{"formula": "cubic ZrMg3N3F", "sg": "Pm-3m, no. 221", "xc": "DFT (r2SCAN)", "E_form [eV/atom]": -1.80}
{"formula": "orthorhombic YRhSi (yttrium rhodium silicide)", "sg": "Pnma, no. 62", "xc": "DFT (r2SCAN)", "E_form [eV/atom]": -1.11}
{"formula": "tetragonal CaSb2O4", "sg": "P42/mbc, no. 135", "xc": "DFT (r2SCAN)", "E_form [eV/atom]": -1.97}
{"formula": "tetragonal CuCaTeF", "sg": "P4/nmm, no. 129", "xc": "DFT (r2SCAN)", "E_form [eV/atom]": -2.05}
{"formula": "ZrGeSi", "sg": "Cmcm", "xc": "DFT (r2SCAN)", "E_form [eV/atom]": -0.65}
{"formula": "monoclinic Hg2SbF7", "sg": "C2, no. 5", "xc": "r2SCAN+D4", "E_form [eV/atom]": -2.04}
{"formula": "Au2S", "sg": "Pn-3m", "xc": "hybrid DFT (HSE06)", "E_form [eV/atom]": -0.14}
{"formula": "K2MnP2", "sg": "Ibam", "xc": "DFT (r2SCAN)", "E_form [eV/atom]": -0.52}
{"formula": "monoclinic intermetallic HfAu4", "sg": "C2/c, no. 15", "xc": "DFT (r2SCAN)", "E_form [eV/atom]": -0.39}
{"formula": "tetragonal KNi2Te2 (potassium nickel telluride)", "sg": "I4/mmm, no. 139", "xc": "r2SCAN+rVV10", "E_form [eV/atom]": -0.46}
{"formula": "tetragonal intermetallic IrBeAl", "sg": "P4/nmm, no. 129", "xc": "DFT (r2SCAN)", "E_form [eV/atom]": -0.64}
{"formula": "orthorhombic ZnLi4PF3", "sg": "Cmcm, no. 63", "xc": "DFT (r2SCAN)", "E_form [eV/atom]": -2.25}
{"formula": "tetragonal Pd2PtH2 (palladium platinum hydride)", "sg": "I-4m2, no. 119", "xc": "DFT (PBEsol)", "E_form [eV/atom]": -0.06}
{"formula": "Na3AuO", "sg": "Pm-3m", "xc": "hybrid DFT (HSE06)", "E_form [eV/atom]": -0.79}
{"formula": "rhombohedral Pt2GaRhTe2 (platinum gallium rhodium telluride)", "sg": "R3m, no. 160", "xc": "r2SCAN+D4", "E_form [eV/atom]": -0.39}
{"formula": "YThAs2", "sg": "R-3m", "xc": "DFT (r2SCAN)", "E_form [eV/atom]": -1.71}
{"formula": "MgAlBO4", "sg": "Pnma", "xc": "DFT (r2SCAN)", "E_form [eV/atom]": -3.03}
{"formula": "monoclinic Li2BAsO4", "sg": "Cc, no. 9", "xc": "DFT (r2SCAN)", "E_form [eV/atom]": -2.11}
{"formula": "orthorhombic intermetallic PrPdCd4", "sg": "Cmcm, no. 63", "xc": "DFT (r2SCAN)", "E_form [eV/atom]": -0.39}
{"formula": "BCN", "sg": "Imm2", "xc": "r2SCAN+rVV10", "E_form [eV/atom]": -0.82}
{"formula": "Cs2GeSbAs", "sg": "C2/m", "xc": "r2SCAN+rVV10", "E_form [eV/atom]": -0.51}
{"formula": "orthorhombic CsCuO (cesium copper oxide)", "sg": "Cmcm, no. 63", "xc": "DFT (r2SCAN)", "E_form [eV/atom]": -1.07}
{"formula": "trigonal K2LiCoH6 (potassium lithium cobalt hydride)", "sg": "P-3m1, no. 164", "xc": "DFT (r2SCAN)", "E_form [eV/atom]": -0.38}
{"formula": "orthorhombic K2GeO3", "sg": "Cmc21, no. 36", "xc": "r2SCAN+rVV10", "E_form [eV/atom]": -1.95}
{"formula": "hexagonal NaTaTe2 (sodium tantalum telluride)", "sg": "P63/mmc, no. 194", "xc": "HSE06+D3", "E_form [eV/atom]": -0.69}
{"formula": "hexagonal intermetallic Y5Ir3", "sg": "P63/mcm, no. 193", "xc": "DFT (r2SCAN)", "E_form [eV/atom]": -0.78}
{"formula": "monoclinic Pb2CsS2F", "sg": "Cm, no. 8", "xc": "DFT (r2SCAN)", "E_form [eV/atom]": -1.37}
{"formula": "monoclinic GeWO4", "sg": "Cc, no. 9", "xc": "r2SCAN+D4", "E_form [eV/atom]": -1.98}
{"formula": "monoclinic NbAlO4", "xc": "optB86b-vdW", "E_form [eV/atom]": -3.00}
{"formula": "orthorhombic RuCe2N3H", "sg": "Immm, no. 71", "xc": "DFT (r2SCAN)", "E_form [eV/atom]": -1.14}
{"formula": "hexagonal BiI3 (bismuth iodide)", "sg": "P6322, no. 182", "xc": "r2SCAN+rVV10", "E_form [eV/atom]": -0.45, "observed": "BiI3 (trigonal, D0_5 type, R-3): formation enthalpy -150.6 kJ/mol (298.15 K)"}
{"formula": "Li2CeIBr5", "sg": "Cm", "xc": "r2SCAN+rVV10", "E_form [eV/atom]": -1.68}